Calculated properties

## VSn$_{4}$Se$_{10}$ (No. 12)
HSE06+D3(BJ) results
net magnetization: 0.1 μB/atom

## B27 iron monoboride, (001) facet, slab thickness = 7.9 Å
LDA results
net magnetization: 0.8 μB/atom

## Ca$_{2}$Fe$_{2}$O$_{4}$BrCl (No. 8)
PBEsol results
net magnetization: 0.8 μB/atom

## NiBiO$_{4}$ (No. 109), (110) facet, slab thickness = 9.5 Å
r2SCAN results
net magnetization: 0.2 μB/atom